DFT results

Within r²SCAN, La2YMnS5 in Cmc21 is found to have a zz component of the Y electric-field-gradient tensor in its principal axis system of -2.07 ×10²¹ V/m², an EFG asymmetry parameter η at the Y site of 0.56, a zz component of the Mn electric-field-gradient tensor in its principal axis system of 6.48 ×10²¹ V/m², an EFG asymmetry parameter η at the Mn site of 0.29, a magnitude of the Mn quadrupole coupling constant of 51.7 MHz and a frequency of the uppermost Mn NQR line of 15.3 MHz.
Sc5CN4 in I4/m was studied in r²SCAN, where its ε_2^inter(3 eV) equals 5.4 and its ε_2^inter(5 eV) equals 5.1.